Simulation summary

AlOs in Pm-3m, #221, suspended (110)-oriented film, 1.06 nm in thickness,, thickness of 5 atomic planes by RPBE on rescaled r2SCAN geometries (remark: not checked against measurements) → excess energy with respect to bulk at 0 K 0.363 eV per atom, effective surface energy γ_eff at 0 K (excess energy per nominal area) 2.24 J/m^2
Ni2Si in Pnma, #62, suspended (010)-oriented film, 0.37 nm in thickness,, thickness of 2 atomic planes by PBEsol on rescaled r2SCAN geometries (remark: not checked against measurements) → excess energy with respect to bulk at 0 K 0.801 eV per atom, effective surface energy γ_eff at 0 K (excess energy per nominal area) 2.23 J/m^2